an independent-particle absorption spectrum (r2SCAN+rVV10, shifted to HSE06's gap) run on PtBr₄ [I4₁/a], gap: HSE06, wavelength: 589, thickness: 500 finished: calculated blueshift of the optical absorption onset from the electronic band gap = 0.02 eV, polarization anisotropy of the absorption onset = 0.03 eV, absorption coefficient at 589 nm = 0.00 per μm, maximum theoretical power conversion efficiency (PCE) of a solar absorber layer 500 nm thick = 19.7 %, refractive index at 589 nm = 3.52, birefringence value (Δn) at λ = 589 nm = 0.193
an independent-particle absorption spectrum (r2SCAN, shifted to HSE06's gap) run on TlHg₂GaSe₄ [I222], gap: HSE06, wavelength: 589, thickness: 500 finished: calculated blueshift of the optical absorption onset from the electronic band gap = 0.73 eV, polarization anisotropy of the absorption onset = 0.23 eV, absorption coefficient at 589 nm = 0.00 per μm, maximum theoretical power conversion efficiency (PCE) of a solar absorber layer 500 nm thick = 8.2 %, refractive index at 589 nm = 2.93, birefringence value (Δn) at λ = 589 nm = 0.502
r2SCAN meta-GGA run on KVMoO₆ [Pnma], gap: own, wavelength: 589, thickness: 500 finished: calculated blueshift of the optical absorption onset from the electronic band gap = 0.01 eV, calculated EP at the smallest direct gap = 0.00 eV, refractive index at 589 nm = 2.28, birefringence value (Δn) at λ = 589 nm = 0.138
an independent-particle absorption spectrum (r2SCAN, shifted to HSE06's gap) run on LaAl₂(BO₃)₃ [P321], gap: HSE06, wavelength: 589, thickness: 500 finished: calculated blueshift of the optical absorption onset from the electronic band gap = 0.31 eV, polarization anisotropy of the absorption onset = 0.10 eV, absorption coefficient at 589 nm = 0.00 per μm, maximum theoretical power conversion efficiency (PCE) of a solar absorber layer 500 nm thick = 0.0 %, Vd = 78.5
an independent-particle absorption spectrum (r2SCAN, shifted to HSE06's gap) run on EuSiF₆ [R-3m], gap: HSE06, wavelength: 589, thickness: 500 finished: calculated blueshift of the optical absorption onset from the electronic band gap = 1.01 eV, polarization anisotropy of the absorption onset = 0.08 eV, absorption coefficient at 589 nm = 0.00 per μm, maximum theoretical power conversion efficiency (PCE) of a solar absorber layer 500 nm thick = 0.0 %, refractive index at 589 nm = 1.50, birefringence value (Δn) at λ = 589 nm = 0.017
an independent-particle absorption spectrum (r2SCAN, shifted to HSE06's gap) run on β-Li₃PO₄ [Pmn2₁], gap: HSE06, wavelength: 589, thickness: 500 finished: calculated blueshift of the optical absorption onset from the electronic band gap = 0.76 eV, polarization anisotropy of the absorption onset = 0.09 eV, absorption coefficient at 589 nm = 0.00 per μm, maximum theoretical power conversion efficiency (PCE) of a solar absorber layer 500 nm thick = 0.0 %, Vd = 86.7
an independent-particle absorption spectrum (r2SCAN, shifted to HSE06's gap) run on SrCa2H4Te [P4/mmm], gap: HSE06, wavelength: 589, thickness: 500 finished: calculated blueshift of the optical absorption onset from the electronic band gap = 1.60 eV, polarization anisotropy of the absorption onset = 0.51 eV, absorption coefficient at 589 nm = 0.00 per μm, maximum theoretical power conversion efficiency (PCE) of a solar absorber layer 500 nm thick = 3.3 %, refractive index at 589 nm = 2.36, birefringence value (Δn) at λ = 589 nm = 0.003
an independent-particle absorption spectrum (r2SCAN+D4, shifted to HSE06's gap) run on AcTeBr [Pnma], gap: HSE06, wavelength: 589, thickness: 500 finished: calculated blueshift of the optical absorption onset from the electronic band gap = 0.84 eV, polarization anisotropy of the absorption onset = 0.71 eV, absorption coefficient at 589 nm = 0.08 per μm, maximum theoretical power conversion efficiency (PCE) of a solar absorber layer 500 nm thick = 9.0 %, refractive index at 589 nm = 2.75, birefringence value (Δn) at λ = 589 nm = 0.120